First-principles data

When the Ge_{Si}–Vac_{Si} pair in c-Si (charge +1, spin 1/2, about Cs symmetry, nucleus: Si with 4 Si at 2.36 Å, 5.92 Å from the atom with the most spin) is calculated with DFT-HSE06 (remark: sensitive to the k-mesh; the isotropic part lacks core polarization), the principal ²⁹Si hyperfine value (smallest in size) is -8.94 MHz, the principal ²⁹Si hyperfine value (middle in size) is -9.32 MHz and the principal ²⁹Si hyperfine value (largest in size) is -15.2 MHz.
We ran DFT-HSE06 on Sb on N's site in beta-Si3N4 (space group P63/m) (charge -3, spin 1/2, on the N site with 3 Si at a mean 1.74 Å, about C1 symmetry, nucleus: Si with 3 N at 1.78 to 1.84 Å and 1 Sb at 2.49 Å, 2.49 Å from the atom with the most spin) (remark: this charge is never the stable one; the isotropic part lacks core polarization) and found that its principal ²⁹Si hyperfine value (smallest in size) is -65.3 MHz, its principal ²⁹Si hyperfine value (middle in size) is -75.0 MHz and its principal ²⁹Si hyperfine value (largest in size) is -114 MHz.
When interstitial Au in α-quartz SiO2 (space group P3221) (charge +2, spin 1/2, about C2 symmetry, nucleus: Si with 4 O at 1.57 to 1.70 Å, 2.91 Å from the atom with the most spin, mean of 2 alike) is calculated with DFT-HSE06 (remark: the isotropic part lacks core polarization), the principal ²⁹Si hyperfine value (smallest in size) is 3.43 MHz, the principal ²⁹Si hyperfine value (middle in size) is 3.80 MHz and the principal ²⁹Si hyperfine value (largest in size) is 4.79 MHz.
We ran DFT-HSE06 on W_{i} in 4H-CSi (4H polytype, charge +3, spin 1/2, about Cs symmetry, nucleus: Si with 4 C at 1.77 to 2.04 Å and 1 W at 2.33 Å, 2.33 Å from the atom with the most spin, mean of 2 alike) (remark: the isotropic part lacks core polarization) and found that its principal ²⁹Si hyperfine value (smallest in size) is 14.4 MHz, its principal ²⁹Si hyperfine value (middle in size) is 19.3 MHz and its principal ²⁹Si hyperfine value (largest in size) is 20.0 MHz.
When C on N's site next to a vacancy of O in Si2N2O (space group Cmc21) (charge 0, spin 1/2, about C1 symmetry, nucleus: Si with 2 N at 1.76 to 1.77 Å and 1 C at 1.84 Å, 1.84 Å from the atom with the most spin) is calculated with DFT-HSE06 (remark: the isotropic part lacks core polarization), the principal ²⁹Si hyperfine value (smallest in size) is 37.9 MHz, the principal ²⁹Si hyperfine value (middle in size) is 38.8 MHz and the principal ²⁹Si hyperfine value (largest in size) is 41.0 MHz.